Computed values

Q: What does HISS give for titanium in an interstitial position in m-HfO₂ (net spin 0 μB at charge 0 and 1 μB at charge -1) (remark: the spin is unsure; a lower electronic state was found; the host also self-traps holes; such values missed their lab check)?
A: The emission width at 0 K (hole capture at charge -1) is 0.41 eV.

Q: What does r²SCAN give for nitrogen in an interstitial position in monoclinic Ga₂O₃ (net spin 0 μB at charge +3 and 1 μB at charge +2, in a metastable form at charge +3) (remark: the same atoms are lower as another defect; such values missed their lab check)?
A: The emission width at 0 K (electron capture at charge +3) is 0.59 eV.

Task: estimate the DD-r²SCAN result for Mg on Si's site in diamond cubic Si (Fd-3m) (net spin 1 μB at charge -1 and 0 μB at charge -2) (remark: such values missed their lab check).
Answer: emission width at 0 K (electron capture at charge -1) 0.15 eV

Task: estimate the HSE06 result for Mn on Ga's site in wurtzite GaN (P63mc) (net spin 4 μB at charge 0 and 5 μB at charge -1) (remark: such values missed their lab check).
Answer: emission width at 0 K (electron capture at charge 0) 0.52 eV and emission width at 0 K (hole capture at charge -1) 0.45 eV